Calculated properties

1. AlN2Sc (space group P3m1, No. 156), 8 GPa: GW (G0W0 from PBEsol) calculated Eg 4.4 eV
2. CoNiPt2 (space group Cmmm, No. 65): DFT (r2SCAN) (remark: not the ground state) calculated Eg 0.0 eV
3. CHf4N5Ta2 (space group P-3m1, No. 164): PET-OMAD-S (machine-learned potential) bulk modulus K 261 GPa
4. SSe5Ti3, sheet, +1% equibiaxial in-plane strain: PET-MAD-S 1.6 (machine-learned potential) strain energy Es 1.888 meV per atom, mean normal membrane stress (tension positive) 0.829 N/m
5. FeNi2Pt (space group P2/m, No. 10): EAM (force field) minimum optical phonon frequency ω_min at the Γ point (imaginary modes negative) 91.91 1/cm
6. InAlP2 (space group P-4m2), +2.4% uniaxial strain along [001], other dimensions held: HSE06@PBE calculated minimum direct band gap 2.335 eV; vs experimental value: Al0.5In0.5P (alloy, F-43m): smallest direct gap = 2.61 eV (film, 6e+17 carriers per cm³, p-type cladding layer in laser structure, photoreflectance)
7. Na4AuTl3 (space group P-4m2): PET-OMAD-S (machine-learned potential) GH 9.45 GPa, isotropic Young's modulus in the Voigt–Reuss–Hill (VRH) scheme 25.43 GPa, C11 48.17 GPa, C12 9.86 GPa, C13 25.92 GPa, C33 28.07 GPa
8. Li2GeO3 (space group Cmc21), -0.5% biaxial strain in the (010) plane: DFT (r2SCAN) (remark: doubtful) hole effective mass (harmonic mean over directions) 2.769 m_0
9. HgNa2O2 (space group I4/mmm, No. 139), +3.6% [100]/[001] shear strain: HSE06@PBE calculated minimum direct band gap 3.287 eV
10. MgZnO2 (space group P3m1), P3m1 order with 50% unlike pairs: PBE0@PBE calculated Eg 4.3 eV; vs experimental value: Mg0.5Zn0.5O (alloy): band gap = 4.5 eV (film)
11. PbSnO2 (space group Pma2): rev-vdW-DF2 atomic volume 19 Å³ per atom
12. GaIn3Se4 (space group P3m1, No. 156), +2% isotropic strain within the (0001) plane: PET-OMAD-S+D3(BJ) (machine-learned potential) strain energy Es 5.542 meV per atom, average in-plane stress (σxx + σyy)/2 (tensile > 0) 1.612 GPa